Simulation summary

orthorhombic Sc2S3(001)/chalcopyrite CuAlTe2(110) junction
functional: r2SCAN+rVV10
work of separation: 0.34 J/m²
shortest distance across: 2.28 Å
interface dipole: -0.49 eV

orthorhombic Zr3AlN(021)/rock-salt NdN(100) junction
functional: r2SCAN+rVV10
remark: this method failed a lab check: work of separation
work of separation: 2.02 J/m²